Relaxed structures from a DFT study of P on In's site near the interface of pseudomorphic In0.5Ga0.5As on InP(001)

They can include metastable forms and reference structures, such as a clean host or a free molecule. Learned potentials proposed many of the starting structures, and made any amorphous part.

A periodic cell (As56Ga24In71P41, charge -1, net moment 1 μB), relaxed in HSE06:
192
Lattice="11.8138 0 0 0 11.8138 0 0 0 35.5036" pbc="T T T"
As 4.375 1.562 0.747
As 10.282 1.562 0.746
As 1.53 4.339 0.747
As 7.437 4.339 0.746
As 4.375 7.469 0.746
As 10.283 7.468 0.748
As 1.53 10.245 0.746
As 7.436 10.246 0.748
In 0.001 0 2.191
In 5.907 0 2.193
Ga 2.954 2.953 2.223
Ga 8.861 2.954 2.222
In 0.002 5.906 2.193
In 5.908 5.907 2.191
Ga 2.954 8.861 2.222
Ga 8.861 8.86 2.224
As 1.596 1.464 3.671
As 7.503 1.466 3.67
As 4.309 4.449 3.671
As 10.215 4.448 3.671
As 1.597 7.372 3.671
As 7.503 7.371 3.672
As 4.307 10.355 3.671
As 10.216 10.356 3.671
In 0 2.958 5.131
In 5.908 2.96 5.131
In 0.001 8.867 5.13
In 5.907 8.866 5.13
Ga 2.953 0.005 5.155
Ga 8.86 0.009 5.151
Ga 2.955 5.914 5.153
Ga 8.861 5.912 5.155
As 4.321 1.485 6.605
As 10.226 1.485 6.606
As 1.583 4.44 6.602
As 7.49 4.44 6.608
As 4.321 7.392 6.606
As 10.228 7.392 6.605
As 1.582 10.346 6.608
As 7.488 10.352 6.6
In 5.906 0.012 8.09
In 11.81 0.01 8.091
Ga 2.953 2.966 8.068
Ga 8.86 2.966 8.073
In 0.003 5.919 8.088
In 5.908 5.921 8.092
Ga 2.953 8.871 8.073
Ga 8.859 8.878 8.062
As 1.588 1.502 9.536
As 7.495 1.5 9.543
As 4.312 4.436 9.54
As 10.222 4.439 9.54
As 1.591 7.405 9.544
As 7.494 7.423 9.533
As 4.313 10.343 9.542
As 10.217 10.338 9.541
Ga 2.949 0.019 11.002
Ga 8.855 0.011 11.008
In 0.001 2.97 11.027
In 5.905 2.973 11.028
Ga 2.955 5.922 11.012
Ga 8.865 5.946 10.99
In 5.902 8.879 11.037
In 11.812 8.875 11.03
As 7.484 4.503 12.445
As 4.312 1.481 12.474
As 10.228 1.474 12.467
As 1.584 4.463 12.483
As 4.315 7.385 12.488
As 10.237 7.38 12.485
As 1.583 10.373 12.473
As 7.483 10.374 12.489
Ga 2.951 2.972 13.934
Ga 8.862 3.016 13.864
Ga 2.939 8.879 13.936
Ga 8.863 8.877 13.929
In 5.887 0.024 13.993
In 11.808 0.01 13.984
In 0.013 5.925 14.006
In 5.914 5.938 13.997
As 7.471 1.623 15.333
As 1.59 1.521 15.42
As 4.305 4.429 15.422
As 10.225 4.397 15.404
As 1.586 7.447 15.45
As 7.514 7.431 15.424
As 4.296 10.319 15.425
As 10.206 10.337 15.408
Ga 8.759 0.073 16.739
Ga 2.933 0.007 16.865
In 0.001 2.964 16.939
In 5.892 2.983 16.938
Ga 2.97 5.941 16.876
Ga 8.927 5.946 16.857
In 5.982 8.962 16.937
In 11.714 8.822 16.965
As 10.238 1.368 18.304
As 7.477 4.544 18.339
As 4.433 7.334 18.342
As 1.507 10.4 18.341
As 7.611 10.453 18.297
As 4.367 1.376 18.351
As 1.534 4.557 18.355
As 10.107 7.393 18.461
In 5.992 11.755 19.844
In 2.936 2.945 19.896
In 8.866 2.942 19.898
In 11.744 5.962 19.892
In 2.964 8.856 19.899
In 11.676 11.693 19.917
In 6.013 5.987 19.958
P 8.708 8.883 20.343
P 1.418 1.411 21.359
P 7.372 1.475 21.384
P 4.478 4.434 21.374
P 10.374 4.383 21.394
P 1.471 7.381 21.383
P 4.486 10.309 21.367
P 10.191 10.151 21.49
P 7.527 7.419 21.582
In 2.96 5.888 22.835
In 2.96 11.779 22.812
In 0.016 2.908 22.873
In 5.905 2.933 22.87
In 8.927 5.792 22.946
In 0.012 8.79 22.915
In 5.905 8.867 22.923
In 8.817 11.809 22.884
P 4.415 1.446 24.33
P 1.491 4.408 24.337
P 1.489 10.32 24.339
P 10.336 1.449 24.356
P 7.38 4.371 24.391
P 10.355 7.331 24.405
P 4.42 7.353 24.355
P 7.376 10.336 24.398
In 2.958 2.929 25.81
In 8.866 2.906 25.85
In 0.029 5.863 25.848
In 5.906 5.884 25.823
In 2.95 8.838 25.822
In 8.865 8.837 25.834
In 0.009 11.789 25.813
In 5.886 11.809 25.837
P 7.377 1.446 27.324
P 1.479 1.456 27.297
P 4.431 4.406 27.301
P 10.343 4.4 27.314
P 1.488 7.361 27.316
P 7.381 7.36 27.305
P 4.421 10.317 27.308
P 10.347 10.318 27.303
In 0.007 2.926 28.777
In 5.907 2.939 28.778
In 2.964 5.884 28.78
In 8.864 5.887 28.773
In 0.004 8.84 28.774
In 5.907 8.843 28.77
In 2.95 11.797 28.776
In 8.864 11.785 28.779
P 10.333 7.374 30.25
P 4.423 1.468 30.251
P 10.333 1.463 30.252
P 1.484 4.404 30.251
P 7.39 4.409 30.252
P 4.43 7.375 30.253
P 1.48 10.314 30.252
P 7.388 10.308 30.253
In 2.956 2.94 31.742
In 8.863 2.939 31.738
In 0.003 5.892 31.701
In 5.912 5.895 31.706
In 2.956 8.847 31.739
In 8.863 8.844 31.741
In 0.001 11.798 31.706
In 5.909 11.801 31.701
P 1.471 1.444 33.198
P 7.378 1.445 33.195
P 4.437 4.442 33.197
P 10.344 4.441 33.196
P 1.471 7.352 33.196
P 7.379 7.352 33.2
P 4.436 10.348 33.196
P 10.341 10.346 33.198
In 0.002 2.946 34.648
In 5.909 2.946 34.648
In 0.002 8.852 34.648
In 5.909 8.854 34.649
In 2.955 5.9 34.696
In 8.864 5.899 34.697
In 2.956 11.806 34.696
In 8.861 11.807 34.696

A periodic cell (As56Ga24In71P41, charge -2), relaxed in HSE06:
192
Lattice="11.8138 0 0 0 11.8138 0 0 0 35.5036" pbc="T T T"
As 4.38 1.561 0.746
As 10.287 1.561 0.744
As 1.535 4.339 0.744
As 7.442 4.338 0.746
As 4.38 7.469 0.744
As 10.288 7.467 0.747
As 1.536 10.246 0.746
As 7.441 10.246 0.746
Ga 2.954 2.947 2.222
Ga 8.862 2.945 2.221
In 0.002 5.899 2.192
In 5.907 5.9 2.19
Ga 2.956 8.853 2.221
Ga 8.861 8.853 2.222
In 0 11.807 2.19
In 5.907 11.806 2.192
As 1.597 1.453 3.669
As 7.506 1.452 3.67
As 4.311 4.437 3.67
As 10.218 4.433 3.668
As 1.6 7.359 3.67
As 7.505 7.359 3.669
As 4.31 10.342 3.67
As 10.217 10.343 3.67
In 5.906 2.941 5.132
In 11.812 2.94 5.134
Ga 8.859 5.891 5.15
In -0.001 8.848 5.131
In 5.905 8.848 5.132
Ga 2.953 5.896 5.156
Ga 2.95 11.801 5.153
Ga 8.858 11.801 5.156
As 4.32 1.46 6.6
As 10.227 1.46 6.607
As 1.582 4.418 6.604
As 7.491 4.417 6.604
As 4.322 7.369 6.607
As 10.229 7.362 6.597
As 1.582 10.324 6.604
As 7.489 10.324 6.604
Ga 2.949 2.935 8.069
Ga 8.855 2.936 8.076
In 5.906 5.891 8.095
In 11.808 5.89 8.095
Ga 2.949 8.845 8.076
Ga 8.857 8.834 8.063
In 5.898 11.796 8.093
In 11.807 11.794 8.097
As 1.588 1.468 9.538
As 7.49 1.466 9.538
As 4.312 4.399 9.534
As 10.218 4.402 9.542
As 1.585 7.376 9.54
As 7.496 7.379 9.54
As 4.308 10.311 9.545
As 10.22 10.288 9.53
In 5.899 2.934 11.034
In 11.808 2.931 11.035
Ga 2.949 5.884 11.003
Ga 8.857 5.89 11.015
In 0 8.84 11.046
In 5.9 8.841 11.038
Ga 2.942 11.795 11.019
Ga 8.847 11.765 10.989
As 10.227 1.393 12.436
As 4.311 1.442 12.482
As 1.587 4.425 12.473
As 7.482 4.431 12.473
As 4.307 7.345 12.47
As 10.228 7.344 12.488
As 1.581 10.338 12.495
As 7.473 10.34 12.486
Ga 2.945 2.933 13.944
Ga 8.85 2.875 13.864
Ga 2.956 8.839 13.948
Ga 8.849 8.84 13.937
In 0.011 5.883 13.999
In 5.894 5.9 13.99
In 5.878 11.794 14.014
In 11.79 11.784 14.011
As 10.246 4.266 15.316
As 1.586 1.484 15.429
As 7.481 1.505 15.406
As 4.299 4.391 15.424
As 1.591 7.405 15.433
As 7.488 7.393 15.402
As 10.178 10.302 15.425
As 4.311 10.27 15.456
Ga 8.949 5.824 16.699
In 5.893 2.945 16.942
Ga 2.956 5.902 16.884
In 11.707 8.768 16.941
Ga 8.722 11.748 16.893
Ga 2.922 11.778 16.88
In 0.014 2.943 16.962
In 6.04 8.961 16.997
As 10.231 1.361 18.321
As 7.48 4.54 18.293
As 4.408 7.337 18.319
As 10.047 7.276 18.255
As 1.46 10.386 18.347
As 4.362 1.35 18.353
As 1.509 4.569 18.386
As 7.715 10.242 18.532
In 6.014 11.728 19.822
In 2.968 2.98 19.89
In 8.857 2.963 19.891
In 11.649 6.041 19.878
In 6.066 6.063 19.904
In 2.951 8.863 19.895
In 11.683 11.738 19.962
P 9.383 8.512 20.618
P 4.51 4.505 21.348
P 1.436 1.473 21.369
P 7.332 1.521 21.374
P 10.337 4.43 21.392
P 1.431 7.419 21.373
P 4.449 10.355 21.362
P 7.563 7.55 21.503
P 10.239 10.316 21.628
In 2.956 0.016 22.823
In 2.964 5.945 22.795
In 8.79 0.123 22.922
In 0.009 2.975 22.858
In 5.898 2.999 22.861
In 8.895 5.911 22.892
In 0.01 8.857 22.93
In 5.916 8.939 22.879
P 4.424 1.497 24.332
P 1.503 4.464 24.324
P 4.448 7.399 24.325
P 10.352 1.525 24.384
P 7.395 4.426 24.377
P 10.354 7.378 24.403
P 1.53 10.357 24.374
P 7.375 10.39 24.398
In 0.021 0.011 25.803
In 5.888 0.04 25.836
In 2.956 2.975 25.799
In 0.031 5.911 25.831
In 5.913 5.919 25.8
In 2.997 8.877 25.819
In 8.868 8.879 25.82
In 8.869 2.977 25.852
P 1.485 1.497 27.299
P 7.389 1.491 27.323
P 4.436 4.446 27.296
P 10.358 4.45 27.324
P 1.507 7.399 27.305
P 7.383 7.397 27.299
P 4.444 10.356 27.327
P 10.353 10.357 27.3
In 2.953 0.017 28.77
In 8.869 0.006 28.771
In 0.011 2.96 28.773
In 5.91 2.974 28.768
In 2.966 5.916 28.771
In 8.867 5.929 28.766
In 0.013 8.871 28.755
In 5.921 8.872 28.774
P 7.397 4.439 30.249
P 10.344 7.406 30.248
P 1.486 10.34 30.25
P 4.431 1.496 30.251
P 10.34 1.49 30.253
P 1.493 4.431 30.254
P 4.436 7.4 30.254
P 7.402 10.336 30.258
In 0.004 0.004 31.701
In 5.912 0.007 31.695
In 2.96 2.96 31.738
In 8.864 2.961 31.732
In 0.005 5.914 31.695
In 5.915 5.915 31.701
In 2.958 8.867 31.732
In 8.872 8.866 31.739
P 1.477 1.458 33.197
P 7.383 1.46 33.194
P 4.444 4.456 33.198
P 10.349 4.456 33.194
P 1.477 7.367 33.195
P 7.388 7.366 33.198
P 4.442 10.363 33.194
P 10.351 10.362 33.202
In 0.003 2.954 34.644
In 5.91 2.953 34.646
In 0.005 8.859 34.648
In 5.91 8.861 34.644
In 2.957 -0.001 34.693
In 8.862 0.001 34.692
In 2.956 5.907 34.691
In 8.865 5.905 34.694

A periodic cell (As56Ga24In71P41, charge -2), relaxed in HSE06:
192
Lattice="11.8138 0 0 0 11.8138 0 0 0 35.5036" pbc="T T T"
As 4.378 1.567 0.744
As 10.286 1.567 0.743
As 1.533 4.345 0.743
As 7.44 4.345 0.743
As 4.379 7.474 0.743
As 10.285 7.474 0.744
As 1.534 10.252 0.743
As 7.44 10.252 0.743
In 0 0.002 2.19
In 5.907 0.002 2.19
Ga 2.953 2.957 2.221
Ga 8.861 2.958 2.219
In 0 5.909 2.19
In 5.907 5.91 2.19
Ga 2.953 8.864 2.22
Ga 8.86 8.864 2.221
As 1.592 1.469 3.672
As 7.498 1.471 3.668
As 4.305 4.453 3.672
As 10.211 4.452 3.671
As 1.592 7.377 3.671
As 7.499 7.376 3.672
As 4.304 10.359 3.672
As 10.211 10.36 3.672
In 5.9 2.96 5.136
In 11.806 2.961 5.136
In 5.899 8.867 5.135
In 11.806 8.867 5.136
Ga 2.945 0.007 5.158
Ga 8.852 0.012 5.154
Ga 2.946 5.917 5.156
Ga 8.854 5.914 5.157
As 4.31 1.487 6.611
As 10.216 1.488 6.611
As 1.572 4.446 6.607
As 7.479 4.443 6.611
As 4.309 7.395 6.611
As 10.215 7.393 6.61
As 1.571 10.35 6.612
As 7.476 10.358 6.604
In 5.89 0.011 8.105
In 11.796 0.011 8.102
Ga 2.939 2.969 8.076
Ga 8.846 2.966 8.083
In 5.891 5.917 8.101
In 11.802 5.92 8.102
Ga 2.939 8.873 8.084
Ga 8.84 8.88 8.068
As 1.571 1.507 9.544
As 10.203 4.441 9.549
As 7.464 7.433 9.538
As 10.202 10.334 9.544
As 7.479 1.501 9.553
As 4.295 4.435 9.551
As 1.576 7.409 9.555
As 4.293 10.344 9.556
Ga 2.926 0.022 11.022
Ga 8.836 0.001 11.017
In 5.886 2.969 11.048
In 11.793 2.97 11.044
Ga 2.937 5.924 11.03
Ga 8.836 5.956 10.995
In 11.798 8.881 11.05
In 5.867 8.871 11.066
As 4.298 1.472 12.492
As 10.207 1.461 12.471
As 1.56 4.469 12.494
As 7.454 4.521 12.45
As 4.267 7.391 12.526
As 10.212 7.384 12.49
As 1.56 10.381 12.497
As 7.463 10.363 12.499
Ga 8.833 3.013 13.848
Ga 2.929 2.971 13.943
In 11.783 0.012 14.018
In 5.881 5.946 14.026
In 11.795 5.931 14.02
Ga 2.893 8.893 14.002
Ga 8.843 8.872 13.954
In 5.85 11.797 14.021
As 7.443 1.618 15.303
As 1.581 1.52 15.432
As 4.259 4.44 15.435
As 10.205 4.371 15.388
As 10.156 10.355 15.441
As 7.5 7.427 15.452
As 1.474 7.482 15.51
As 4.316 10.261 15.487
Ga 8.759 0.155 16.779
In 5.852 2.945 16.912
In 11.806 2.974 16.945
Ga 8.846 5.857 16.852
Ga 2.911 5.976 16.877
Ga 2.925 11.786 16.861
In 6.06 8.925 17.082
In 11.617 8.897 17.092
As 4.33 1.372 18.347
As 10.295 1.375 18.334
As 7.421 4.471 18.33
As 4.389 7.311 18.34
As 1.501 4.582 18.363
As 1.488 10.444 18.389
As 7.633 10.544 18.352
As 10.058 7.221 18.509
P 8.2 8.183 19.526
In 5.98 0.003 19.879
In 2.894 2.934 19.89
In 8.867 2.926 19.89
In 5.866 5.827 19.924
In 2.952 8.857 19.894
In 11.792 5.936 20.025
In 11.708 11.737 20.048
P 10.193 10.164 21.295
P 1.472 1.442 21.4
P 7.404 1.485 21.417
P 10.377 4.345 21.426
P 4.383 4.352 21.408
P 7.44 7.166 21.379
P 1.475 7.437 21.439
P 4.506 10.299 21.356
In 2.965 5.907 22.849
In 6.04 8.824 22.785
In 11.77 8.977 22.836
In 3.006 11.78 22.825
In 8.973 11.765 22.789
In 0.046 2.903 22.908
In 5.925 2.942 22.873
In 8.944 5.831 22.92
P 4.454 1.448 24.345
P 4.5 7.378 24.293
P 10.394 7.381 24.349
P 1.529 10.332 24.349
P 7.437 10.335 24.315
P 10.353 1.452 24.371
P 1.508 4.427 24.359
P 7.408 4.395 24.38
In 2.984 2.935 25.805
In 8.886 2.922 25.834
In 0.032 5.905 25.817
In 5.932 5.902 25.8
In 3.012 8.841 25.776
In 8.885 8.842 25.787
In 0.041 11.799 25.804
In 5.945 11.78 25.785
P 7.4 1.443 27.304
P 1.502 1.468 27.301
P 4.458 4.421 27.291
P 10.363 4.425 27.302
P 1.526 7.378 27.287
P 7.407 7.376 27.292
P 4.463 10.323 27.29
P 10.366 10.32 27.285
In 0.033 8.848 28.743
In 0.023 2.945 28.759
In 5.931 2.939 28.752
In 2.981 5.894 28.758
In 8.882 5.9 28.758
In 5.933 8.85 28.756
In 2.982 11.799 28.752
In 8.889 11.789 28.758
P 4.444 1.476 30.241
P 10.351 1.474 30.241
P 1.502 4.417 30.244
P 7.407 4.415 30.239
P 4.447 7.383 30.243
P 10.357 7.386 30.237
P 1.503 10.322 30.238
P 7.41 10.318 30.247
In 2.971 2.945 31.726
In 8.877 2.945 31.724
In 0.017 5.901 31.689
In 5.925 5.898 31.69
In 2.97 8.852 31.724
In 8.882 8.85 31.727
In 0.019 11.805 31.687
In 5.925 11.806 31.689
P 1.483 1.452 33.19
P 7.39 1.453 33.19
P 4.448 4.448 33.191
P 10.354 4.448 33.189
P 1.482 7.36 33.19
P 7.392 7.358 33.19
P 4.448 10.355 33.19
P 10.357 10.356 33.191
In 0.009 2.95 34.639
In 5.916 2.95 34.641
In 0.01 8.857 34.641
In 5.917 8.856 34.639
In 2.963 5.904 34.687
In 8.871 5.903 34.688
In 2.963 11.81 34.687
In 8.87 11.81 34.687

A periodic cell (As56Ga24In71P41), relaxed in HSE06:
192
Lattice="11.8138 0 0 0 11.8138 0 0 0 35.5036" pbc="T T T"
As 4.376 1.565 0.745
As 10.282 1.564 0.743
As 1.53 4.342 0.744
As 7.437 4.342 0.744
As 4.377 7.472 0.743
As 10.283 7.471 0.745
As 1.53 10.249 0.744
As 7.437 10.249 0.745
In -0.001 0.002 2.191
In 5.906 0.002 2.191
Ga 2.953 2.956 2.222
Ga 8.86 2.956 2.222
In 0 5.908 2.191
In 5.906 5.909 2.191
Ga 2.953 8.863 2.222
Ga 8.86 8.863 2.222
As 1.593 1.467 3.675
As 7.499 1.467 3.675
As 4.305 4.452 3.675
As 10.211 4.453 3.676
As 1.592 7.374 3.675
As 7.5 7.374 3.675
As 4.305 10.36 3.676
As 10.211 10.359 3.675
In 5.901 2.961 5.133
In 11.809 2.961 5.133
In 5.903 8.869 5.133
In 11.807 8.868 5.134
Ga 2.948 0.009 5.158
Ga 8.854 0.008 5.157
Ga 2.948 5.915 5.157
Ga 8.854 5.917 5.159
As 4.312 1.491 6.618
As 10.219 1.489 6.614
As 1.575 4.442 6.615
As 7.481 4.443 6.615
As 4.313 7.397 6.614
As 10.217 7.4 6.619
As 1.574 10.349 6.615
As 7.481 10.351 6.617
In 5.896 0.014 8.098
In 11.802 0.014 8.095
Ga 2.942 2.969 8.082
Ga 8.85 2.967 8.077
In 5.896 5.922 8.095
In 11.803 5.921 8.094
Ga 2.943 8.875 8.077
Ga 8.847 8.879 8.086
As 1.574 1.502 9.557
As 7.485 1.504 9.557
As 4.301 4.445 9.56
As 10.207 4.44 9.552
As 1.578 7.41 9.553
As 7.477 7.412 9.56
As 4.299 10.347 9.556
As 10.207 10.354 9.563
Ga 2.934 0.018 11.018
Ga 8.842 0.027 11.028
In 5.896 2.977 11.038
In 11.795 2.973 11.037
Ga 2.935 5.931 11.021
Ga 8.845 5.927 11.013
In 5.883 8.881 11.046
In 11.804 8.882 11.035
As 4.301 1.486 12.486
As 10.204 1.502 12.51
As 1.562 4.47 12.497
As 7.474 4.478 12.498
As 4.284 7.398 12.512
As 10.218 7.385 12.487
As 1.566 10.374 12.503
As 7.476 10.37 12.498
Ga 2.932 2.976 13.931
Ga 8.854 8.871 13.934
In 5.882 0.025 13.985
In 11.785 0.021 13.994
Ga 8.837 3.004 13.961
In 5.885 5.94 13.995
In 11.795 5.933 14.001
Ga 2.917 8.887 13.972
As 1.569 1.535 15.423
As 7.473 1.539 15.419
As 4.28 4.434 15.423
As 7.456 7.47 15.431
As 4.301 10.332 15.44
As 10.162 10.355 15.426
As 10.195 4.469 15.48
As 1.534 7.444 15.482
Ga 2.945 0.036 16.844
In 5.868 2.969 16.912
In 11.794 2.972 16.941
Ga 2.944 5.938 16.874
Ga 8.768 5.971 16.887
Ga 8.714 11.781 16.893
In 11.742 8.948 16.961
In 5.979 9.013 16.991
As 4.379 1.368 18.348
As 10.234 1.368 18.307
As 4.401 7.34 18.309
As 1.551 4.523 18.356
As 7.452 4.495 18.351
As 1.569 10.428 18.35
As 10.199 7.372 18.494
As 7.688 10.261 18.492
In 6.01 11.726 19.809
In 2.964 2.93 19.904
In 8.884 2.928 19.918
In 5.944 5.947 19.883
In 2.979 8.841 19.914
In 11.756 11.763 19.875
In 0.014 5.893 19.972
P 9.591 8.079 20.697
P 10.241 10.145 21.328
P 4.477 10.335 21.35
P 1.441 1.433 21.373
P 7.353 1.473 21.357
P 4.482 4.43 21.376
P 10.36 4.38 21.411
P 1.496 7.394 21.408
P 7.537 7.454 21.356
In 2.983 5.893 22.846
In 5.952 8.915 22.847
In 2.974 11.791 22.824
In 8.795 11.772 22.806
In 0.016 2.912 22.884
In 5.916 2.934 22.869
In 8.891 5.857 22.897
In 0.017 8.835 22.905
P 10.337 1.393 24.293
P 4.431 1.455 24.326
P 1.502 4.412 24.328
P 4.498 7.366 24.293
P 1.514 10.327 24.334
P 7.396 4.389 24.353
P 10.355 7.351 24.369
P 7.406 10.326 24.371
In 2.967 2.935 25.811
In 8.883 2.894 25.796
In 0.028 5.875 25.824
In 5.93 5.885 25.814
In 2.999 8.833 25.786
In 8.887 8.831 25.836
In 0.019 11.784 25.808
In 5.907 11.807 25.818
P 1.484 1.458 27.28
P 7.396 1.453 27.29
P 4.444 4.416 27.282
P 10.351 4.39 27.273
P 1.511 7.366 27.272
P 7.394 7.362 27.295
P 4.444 10.317 27.285
P 10.358 10.321 27.293
In 0.013 2.932 28.764
In 5.921 2.941 28.76
In 2.971 5.891 28.765
In 8.878 5.877 28.756
In 0.027 8.839 28.755
In 5.919 8.844 28.766
In 2.962 11.795 28.759
In 8.874 11.794 28.769
P 4.434 1.47 30.229
P 10.341 1.47 30.239
P 1.492 4.41 30.233
P 7.4 4.409 30.236
P 4.435 7.378 30.239
P 10.348 7.371 30.224
P 1.492 10.316 30.236
P 7.399 10.315 30.239
In 2.963 2.941 31.728
In 8.87 2.941 31.733
In 0.011 5.894 31.693
In 5.919 5.896 31.695
In 2.963 8.849 31.734
In 8.875 8.842 31.725
In 0.009 11.8 31.696
In 5.915 11.804 31.693
P 1.477 1.448 33.186
P 7.382 1.448 33.188
P 4.441 4.443 33.186
P 10.349 4.444 33.188
P 1.476 7.355 33.188
P 7.387 7.355 33.187
P 10.348 10.347 33.186
P 4.442 10.352 33.188
In 0.006 2.947 34.643
In 5.911 2.948 34.644
In 0.005 8.854 34.644
In 5.914 8.855 34.642
In 2.959 5.901 34.69
In 8.867 5.901 34.692
In 2.958 11.809 34.691
In 8.865 11.806 34.689
